Within AM05, a (110)-oriented slab of CoGaGe (about 10 Å thick (on the ordered crystal's own axes), with Mn for the outermost Co) is found to have a net spin moment of 0.38 μB per atom.

MnSbSe2Br (Pnma, #62) was studied in r2SCAN+rVV10 (remark: not the ground state), where its net spin moment equals 1.00 μB per atom.

The (11-20) surface of NiAgCu2 (R3m) (5.3 Å film) was studied in HISS, where its net spin moment equals 0.24 μB per atom.

Within r2SCAN meta-GGA, a (110)-oriented surface of Hf2ZrCo3 (P4/mmm, #123) (6.6 Å film) is found to have a net spin moment of 0.22 μB per atom.

NiC2N2Se2 (C2/m) was studied in BEEF-vdW, where its net spin moment equals 0.29 μB per atom.

The (110) surface of Ti2CrRh (P4/mmm) (6.4 Å film) was studied in DFT (PBEsol), where its net spin moment equals 0.45 μB per atom.

The (110) surface of Fe5Pt4Pd (P4/mmm) (7.6 Å film) was studied in HSE06 hybrid DFT, where its net spin moment equals 1.88 μB per atom.

Within DFT-LDA, Np2Pt2In (P4/mbm, #127) is found to have a net spin moment of 1.40 μB per atom.

A (010)-oriented slab of Ti5TaCo6 (about 12 Å thick ({110} on the underlying cubic axes), with Pt for the outermost Co) was studied in HSE06 hybrid DFT, where its net spin moment equals 0.45 μB per atom.

Within HSE06 hybrid DFT, the (001) surface of FeNi2 (Cmcm) (3.5 Å film) (remark: doubtful: the cells may be in different spin or electronic states, so their differences needn't come from the stated change) is found to have a net spin moment of 1.69 μB per atom.

Within DFT-LDA, a (0001)-oriented slab of lithium (Li) (about 15 Å thick, with Mn for the outermost Li) is found to have a net spin moment of 1.38 μB per atom.

A (11-20)-oriented surface of KGeVCl6 (P312, #149) (6.5 Å film) was studied in r2SCAN meta-GGA, where its net spin moment equals 0.22 μB per atom.

Within HSE06 hybrid DFT, a (10-10)-oriented surface of Rb2LiTiCl6 (P-3m1, #164) (18.1 Å film) is found to have a net spin moment of 0.10 μB per atom.

Within HSE06 hybrid DFT, a (010)-oriented surface of chromia (Cr2O3) (Immm, #71) (3.9 Å film) (remark: not the ground state) is found to have a net spin moment of 1.20 μB per atom.

Within r2SCAN meta-GGA, a (11-20)-oriented surface of Fe2Ni5 (R-3m, #166) (3.7 Å film) is found to have a net spin moment of 1.46 μB per atom.

Within r2SCAN meta-GGA, a (11-20)-oriented surface of SrCoSeO6 (P312, #149) (7.3 Å film) is found to have a net spin moment of 0.26 μB per atom.